DFT results

At the rev-vdW-DF2 level, N(CH3)2 adsorbed on Al/Co-terminated CoAl(110) precovered with 14.3 Al per nm² (0.91 nm² cell) shows a net Bader charge on the adsorbate of -0.87 e, a work function change on adsorption of -0.57 eV and a highest harmonic wavenumber of the adsorbate of 2989 cm-1.
At the r2SCAN+rVV10 level, NH$_{2}$/Ge(111)-(2×2) adatom/rest-atom reconstruction (bare) (molecular adsorption, coverage 0.60 nm⁻²) (remark: the gap nearly closes, so it's sensitive to the cell and method; at best metastable, as a reacted form is lower in r2SCAN+rVV10) shows a net Bader charge on the adsorbate of -0.50 e, a vacuum level shift on adsorption of -0.11 eV and a magnitude of the adsorbate's Hirshfeld spin moment of 0.00 μB.
According to rev-vdW-DF2, CH$_{3}$O* on CO-precovered Ru(10$\bar{1}$5), 8.9 CO nm⁻² (A = 1.35 nm²) (remark: the layer rearranges into a higher form than its reference, and a lower one may exist; the search may have missed a lower arrangement of the layer) has a net Bader charge on the adsorbate of -0.34 e, a work function change on adsorption of -0.45 eV and a highest harmonic wavenumber of the adsorbate of 3052 cm-1.
At the rev-vdW-DF2 level, Al(N(CH3)2)(iPr-amd) adsorbed on Al/Cu-terminated η2-CuAl(001) (axes b < c < a) (iPr-amd: N,N'-diisopropylacetamidinate) shows a net Bader charge on the adsorbate of 0.26 e, a work function change on adsorption (one adsorbate per 1.48 nm²) of -1.28 eV and a highest harmonic wavenumber of the adsorbate of 3062 cm-1.
At the rev-vdW-DF2 level, Al(CH$_{3}$)$_{2}$Cl at the Al-terminated (100) surface of RuAl precovered by 2.5 acac per nm² (1.61 nm² cell, acac: acetylacetonate) shows a net Bader charge on the adsorbate of -0.06 e, a work function change on adsorption of 0.13 eV and a highest harmonic wavenumber of the adsorbate of 3006 cm-1.
According to rev-vdW-DF2, Cu(dmap)2 adsorbed on Al-terminated θ-CuAl2(001) precovered with 2.7 C2H5 per nm² (1.83 nm² cell, dmap: 1-dimethylamino-2-propoxide) (remark: the surface itself rearranges; an adsorbed state may be short-lived) has a net Bader charge on the adsorbate of -2.33 e, a work function change on adsorption of -1.28 eV and a highest harmonic wavenumber of the adsorbate of 3059 cm-1.
At the rev-vdW-DF2 level, MoCl$_{4}$ adsorbed on the Mo(321) surface precovered with 10.8 × 10^14 H atoms/cm² (A = 1.11 nm²) (remark: an adsorbed state may be short-lived; it may split as it lands) shows a net Bader charge on the adsorbate of -1.47 e, a work function change on adsorption of -0.02 eV and a highest harmonic wavenumber of the adsorbate of 293 cm-1.
At the rev-vdW-DF2 level, CH$_{3}$CHOH* on CO-precovered Ir(111), 7.8 CO nm⁻² (A = 1.03 nm²) (remark: the layer rearranges into a higher form than its reference, and a lower one may exist) shows a net Bader charge on the adsorbate of -0.02 e, a work function change on adsorption of -0.47 eV and a highest harmonic wavenumber of the adsorbate of 3541 cm-1.
At the r2SCAN+rVV10 level, GaEt3 adsorbed on bare θ-TaN(0001), ending in Ta (coverage 1.12 per nm², intact) (remark: the surface is metastable, as it has a lower form; at best metastable, as a reacted form is lower in r2SCAN+rVV10) shows a net Bader charge on the adsorbate of -0.91 e and a work function change on adsorption of -1.17 eV.
According to rev-vdW-DF2, Si$_{2}$H$_{6}$ on the Ni-terminated (100) surface of δ-Ni$_{2}$Si (axes b < a < c) bearing 2.9 CH$_{2}$CHCH$_{2}$ species per nm² (A = 1.05 nm²) (remark: the layer rearranges into a higher form than its reference, and a lower one may exist; it may split as it lands) has a net Bader charge on the adsorbate of -0.10 e, a work function change on adsorption of -0.01 eV and a highest harmonic wavenumber of the adsorbate of 2087 cm-1.
At the rev-vdW-DF2 level, SiH$_{2}$CH$_{3}$/NiSi$_{2}$(111) (Si-terminated, Si precoverage 15.6 nm⁻²) (A = 1.15 nm²) (remark: the surface itself rearranges; the layer rearranges into a lower form than its reference) shows a net Bader charge on the adsorbate of 0.20 e, a work function change on adsorption of -0.48 eV and a highest harmonic wavenumber of the adsorbate of 3022 cm-1.
At the rev-vdW-DF2 level, atomic Si adsorbed on Co/Si-terminated CoSi(100) precovered with 6.8 N per nm² (1.17 nm² cell) (remark: the surface itself rearranges; the layer rearranges into a lower form than its reference; the layer has a lower arrangement that the search missed; may include a further rebuilding of the surface) shows a net Bader charge on the adsorbate of 0.46 e, a work function change on adsorption of -0.08 eV and a highest harmonic wavenumber of the adsorbate of 319 cm-1.
At the rev-vdW-DF2 level, SiHSiH adsorbed on Rh(100) (remark: an adsorbate has partly split) shows a net Bader charge on the adsorbate of 1.40 e, a work function change on adsorption (one adsorbate per 1.16 nm²) of -0.07 eV and a highest harmonic wavenumber of the adsorbate of 2087 cm-1.
According to rev-vdW-DF2, HF adsorbed on Al-terminated γ-TiAl(110) precovered with 21.2 F per nm² (1.37 nm² cell) (remark: the surface itself rearranges; an adsorbed state may be short-lived; the layer has a lower arrangement that the search missed; may include a further rebuilding of the surface; the layer is metastable) has a net Bader charge on the adsorbate of -0.03 e, a work function change on adsorption of -0.25 eV and a highest harmonic wavenumber of the adsorbate of 3439 cm-1.
According to rev-vdW-DF2, AlH3(N(CH3)3) adsorbed on Al-terminated Al3Ti(110) precovered with 3.6 N(CH3)2 per nm² (1.4 nm² cell) (remark: an adsorbed state may be short-lived; it may split as it lands) has a net Bader charge on the adsorbate of -0.03 e, a work function change on adsorption of 0.48 eV and a highest harmonic wavenumber of the adsorbate of 3048 cm-1.
At the r2SCAN+rVV10 level, Ti(NMe2)4 adsorbed on GaN(0001), with OH on three in four of the top Ga atoms and H2O on the rest (molecular adsorption, coverage 0.95 nm⁻²) (remark: the slab has an unscreened polarization field; the surface is metastable, as it has a lower form; at best metastable, as a reacted form is lower in r2SCAN+rVV10) shows a net Bader charge on the adsorbate of 0.04 e and a vacuum level shift on adsorption of -0.23 eV.